Simulation summary

formula  space group  case  method  result  experiment
monoclinic bismuth selenobromide  #11  +1.12% shear strain between [010] and [100]  r2SCAN-L  calculated electronic band gap 1.5 eV  unstrained BiSeBr (Pnma): optical gap = 1.54 eV (light polarised E perpendicular to c)
rhombohedral cadmium cyanamide  #166  +1.5% uniaxial strain along [1-100]  PBEsol  total energy per atom referenced to zero strain 0.667 meV/atom; tension-positive uniaxial stress 1.191 GPa  -